DFT results

A Zn atom (bonded to 4 O at 1.92 to 2.04 Å) in a-GaZnO (Ga:Zn = 5:1) (quenched sample no. 7, free of defects) was studied in r2SCAN with semicore states (remark: such values missed their lab check; a learned potential made the glass), where its ⁶⁷Zn quadrupole coupling constant (C_Q) equals -18.7 MHz.